Simulation summary

LAK ΔSCF on r²SCAN geometries run on amorphous In-Ga-Zn-O (In:Ga:Zn = 10:1:1), In atom (neighbours O at 2.05, 2.13, 2.15, 2.28 and 2.29 Å; H at 1.92 Å; nearest metal In at 3.19 Å; 1.92 Å from the defect) at interstitial H (charge -1; as H on metal; nearest metals In at 1.9 Å, In at 2.1 Å, Ga at 2.3 Å, Ga at 2.6 Å and In at 2.8 Å) (remark: not checked against measurements; a learned potential made the glass; usually not the lowest form at this charge; without the cell's charged background, about 0.2 eV higher per unit of positive charge) finished: ΔEB(In 3d) with respect to the pristine-film In average = -0.44 eV
LAK ΔSCF on r²SCAN geometries run on amorphous In-Ga-Zn-O (In:Ga:Zn = 3:2:1), In atom (with a share of the trapped electrons; neighbours O at 2.12, 2.18, 2.20 and 2.32 Å; nearest metal Ga at 2.68 Å; 2.12 Å from the defect) at an O vacancy (charge 0; the missing O was bonded to 2 In, 1 Ga and 1 Zn; nearest metals Ga at 1.5 Å, In at 2.1 Å, In at 2.6 Å, Zn at 2.9 Å and Zn at 3.0 Å) (remark: not checked against measurements; a learned potential made the glass) finished: ΔEB(In 3d) with respect to the pristine-film In average = -0.42 eV
r²SCAN ΔSCF run on amorphous oxide of In and Zn in the atomic ratio 2:1, In atom (neighbours O at 2.10, 2.20, 2.25, 2.27 and 2.42 Å; H at 1.80 Å; nearest metal In at 3.02 Å; 1.8 Å from the defect) at interstitial H (charge -1; as H on metal; nearest metals In at 1.8 Å, In at 1.9 Å, Zn at 2.9 Å, In at 3.0 Å and In at 3.2 Å) (remark: not checked against measurements; a learned potential made the glass; usually not the lowest form at this charge; without the cell's charged background, about 0.2 eV higher per unit of positive charge) finished: ΔEB(In 3d) with respect to the pristine-film In average = 0.20 eV
LAK ΔSCF on r²SCAN geometries run on amorphous In-Ga-Zn-O (In:Ga:Zn = 3:1:1), In atom (with a share of the trapped electrons; neighbours O at 2.11, 2.16, 2.16 and 2.20 Å; nearest metal Zn at 2.58 Å; 2.67 Å from the defect) at interstitial H (charge -1; as a hydroxyl; nearest metals Ga at 2.5 Å, In at 2.6 Å, In at 2.7 Å, Zn at 2.8 Å and In at 2.8 Å) (remark: not checked against measurements; a learned potential made the glass; it may ionize in a larger cell; metals trap two of the electrons, and in HSE06 such forms are almost never as stable as charge +1; without the cell's charged background, about 0.2 eV higher per unit of positive charge) finished: ΔEB(In 3d) with respect to the pristine-film In average = -0.75 eV
HSE06 ΔSCF on r²SCAN geometries run on amorphous oxide of In and Zn in the atomic ratio 1:5, In atom (neighbours O at 2.13, 2.14, 2.17, 2.18, 2.19 and 2.23 Å; nearest metal Zn at 2.87 Å), defect-free, quenched sample 3 (remark: not checked against measurements; a learned potential made the glass) finished: ΔEB(In 3d) with respect to the pristine-film In average = -0.52 eV
HSE06 ΔSCF on r²SCAN geometries run on amorphous In-Ga-Zn-O (In:Ga:Zn = 1:3:6), In atom (with a share of the trapped electrons; neighbours O at 2.11, 2.19 and 2.19 Å; nearest metal Zn at 2.60 Å; 2.87 Å from the defect) at interstitial H (charge -1; as a hydroxyl; nearest metals Ga at 2.5 Å, Zn at 2.7 Å, Ga at 2.8 Å, Zn at 2.9 Å and In at 2.9 Å) (remark: not checked against measurements; a learned potential made the glass; metals trap two of the electrons, and in HSE06 such forms are almost never as stable as charge +1; includes a lasting rearrangement of the glass; without the cell's charged background, about 0.2 eV higher per unit of positive charge) finished: ΔEB(In 3d) with respect to the pristine-film In average = -0.58 eV
HSE06 ΔSCF on r²SCAN geometries run on amorphous oxide of In and Zn in the atomic ratio 1:2, In atom (neighbours O at 2.09, 2.17, 2.17, 2.17 and 2.39 Å; H at 1.92 Å; nearest metal Zn at 2.86 Å; 1.92 Å from the defect) at interstitial H (charge -1; as H on metal; nearest metals In at 1.9 Å, In at 2.0 Å, Zn at 2.8 Å, In at 2.9 Å and Zn at 3.1 Å) (remark: not checked against measurements; a learned potential made the glass; usually not the lowest form at this charge; without the cell's charged background, about 0.2 eV higher per unit of positive charge) finished: ΔEB(In 3d) with respect to the pristine-film In average = -0.33 eV
HSE06 ΔSCF on r²SCAN geometries run on amorphous oxide of In and Ga in the atomic ratio 1:1, In atom (with a share of the trapped electrons; neighbours O at 2.08, 2.16, 2.18 and 2.40 Å; nearest metal Ga at 2.95 Å; 1.98 Å from the defect) at an O vacancy (charge 0; the missing O was bonded to 2 In and 1 Ga; nearest metals Ga at 1.6 Å, In at 2.0 Å, In at 2.3 Å, In at 3.6 Å and In at 3.7 Å) (remark: not checked against measurements; a learned potential made the glass) finished: ΔEB(In 3d) with respect to the pristine-film In average = 0.16 eV
r²SCAN ΔSCF run on amorphous oxide of In and Zn in the atomic ratio 5:1, In atom (with a share of the trapped electrons; neighbours O at 2.16, 2.26, 2.26 and 2.37 Å; H at 2.21 Å; nearest metal In at 2.77 Å; 1.86 Å from the defect) at an O vacancy holding one H (charge -1; as H on metal; the missing O was bonded to 4 In; nearest metals In at 1.9 Å, In at 2.0 Å, In at 2.3 Å, In at 2.9 Å and Zn at 3.7 Å) (remark: not checked against measurements; a learned potential made the glass; it may ionize in a larger cell; metals trap two of the electrons, and in HSE06 such forms are almost never as stable as charge +1; without the cell's charged background, about 0.2 eV higher per unit of positive charge) finished: ΔEB(In 3d) with respect to the pristine-film In average = -0.20 eV
r²SCAN ΔSCF run on amorphous In-Ga-Zn oxide (In:Ga:Zn = 4:1:1), In atom (neighbours O at 2.17, 2.21, 2.24, 2.25 and 2.26 Å; H at 1.85 Å; nearest metal Ga at 3.20 Å; 1.85 Å from the defect) at an O vacancy with one H 3.7 Å away (charge -1; as H on metal; the missing O was bonded to 4 In; the metals nearest to the vacant site are Ga at 1.7 Å, In at 1.7 Å, In at 1.8 Å, In at 3.2 Å and Zn at 3.6 Å) (remark: not checked against measurements; a learned potential made the glass; it may ionize in a larger cell; metals trap two of the electrons, and in HSE06 such forms are almost never as stable as charge +1; without the cell's charged background, about 0.2 eV higher per unit of positive charge) finished: ΔEB(In 3d) with respect to the pristine-film In average = -0.07 eV
r²SCAN ΔSCF run on amorphous In-Ga-Zn-O (In:Ga:Zn = 1:2:1), In atom (neighbours O at 2.06, 2.08, 2.10 and 2.10 Å; nearest metal Ga at 3.19 Å; 3.4 Å from the defect) at interstitial H (charge +1; as a hydroxyl; nearest metals Ga at 2.4 Å, Zn at 2.6 Å, Ga at 2.7 Å, Ga at 3.3 Å and In at 3.4 Å) (remark: not checked against measurements; a learned potential made the glass; without the cell's charged background, about 0.2 eV higher per unit of positive charge) finished: ΔEB(In 3d) with respect to the pristine-film In average = 1.00 eV
HSE06 ΔSCF on r²SCAN geometries run on amorphous oxide of In and Ga in the atomic ratio 1:5, In atom (with a share of the trapped electrons; neighbours O at 2.11, 2.19, 2.24 and 2.30 Å; nearest metal Ga at 2.62 Å; 3.51 Å from the defect) at an O vacancy holding one H (charge -1; as H on metal; the missing O was bonded to 3 Ga; nearest metals Ga at 1.9 Å, Ga at 2.1 Å, Ga at 2.2 Å, Ga at 3.2 Å and Ga at 3.3 Å) (remark: not checked against measurements; a learned potential made the glass; metals trap two of the electrons, and in HSE06 such forms are almost never as stable as charge +1; without the cell's charged background, about 0.2 eV higher per unit of positive charge) finished: ΔEB(In 3d) with respect to the pristine-film In average = -0.86 eV